HfO2 on SiO2/Si(001), model's 7 O atoms bonded to four Hf in the amorphous HfO2 in a stack by PBEsol on HSE06 geometries (remark: atoms' shifts narrowly missed their lab check; one small model of the interface; includes this model's interface dipole) => average initial-state O 1s BE shift vs. the mean BE inside a-SiO2 on the channel's top face 0.11 eV, lowest O 1s binding energy shift in the initial-state approximation with respect to the average line position within the amorphous SiO2 on top of the channel -0.25 eV, maximum initial-state (IS) O 1s core-level binding-energy shift, with zero at the mean line inside the a-SiO2 film on the top surface of the channel 0.58 eV
amorphous In-Ga mixed oxide with a molar In-to-Ga ratio of 2:1, 21 non-hydroxyl O atoms (those within 4 Å of the defect) at an O vacancy holding two H (charge +2; as one H on metal and a hydroxyl; the missing O was bonded to 3 In and 1 Ga; nearest metals In at 2.1 Å, Ga at 2.1 Å, In at 2.4 Å, In at 2.6 Å and In at 3.3 Å) by r²SCAN (remark: not checked against measurements; a learned potential made the glass; without the cell's charged background, about 0.2 eV higher per unit of positive charge) => mean initial-state chemical shift in O 1s binding energy with respect to the same sites in the defect-free host 0.17 eV
a-InGaZnO4 model prepared by cooling at 3 K/ps, 20 non-hydroxyl O atoms (those within 4 Å of the defect) at an O vacancy holding two H (charge +2; as one H on metal and a hydroxyl; the missing O was bonded to 2 In and 1 Ga; nearest metals Ga at 1.9 Å, In at 2.0 Å, In at 2.3 Å, Ga at 3.3 Å and Zn at 3.6 Å) by r²SCAN (remark: not checked against measurements; a learned potential made the glass; without the cell's charged background, about 0.2 eV higher per unit of positive charge) => mean initial-state chemical shift in O 1s binding energy with respect to the same sites in the defect-free host 0.11 eV
amorphous phase of In-Ga-Zn-O with 1:1:2 cation stoichiometry, 10 non-hydroxyl O atoms (those within 4 Å of the defect) at interstitial H (charge -1; as a hydroxyl; nearest metals Zn at 2.3 Å, Zn at 2.3 Å, Ga at 2.5 Å, Ga at 2.8 Å and In at 3.0 Å) by r²SCAN (remark: not checked against measurements; a learned potential made the glass; metals trap two of the electrons, and in HSE06 such forms are almost never as stable as charge +1; without the cell's charged background, about 0.2 eV higher per unit of positive charge) => mean initial-state chemical shift in O 1s binding energy with respect to the same sites in the defect-free host -0.17 eV